Calculated properties

compound  space group  system  method  remark  defect formation energy [eV]
ordered Mg0.4Zn0.6Se0.6Te0.4  Cm  neutral Zn vacancy defect (site 3 of 3), 30-atom supercell, elemental reference states  SCAN+rVV10  doubtful: it includes the strain energy of another functional's geometry  3.30
ordered MgGa4.5Al0.5  P4/mmm  neutral Ga vacancy defect (site 1 of 4), 24-atom supercell, elemental reference states  PET-MAD-S 1.6 (machine-learned potential)  -  -0.16
Nb3SiN  Cmcm  neutral N vacancy, 30-atom cell, from the pure elements  r2SCAN  -  2.44
Ca2GeP2  Cmc2_1  neutral Ge vacancy defect, 30-atom supercell, elemental reference states  HSE06  doubtful: it includes the strain energy of another functional's geometry  1.50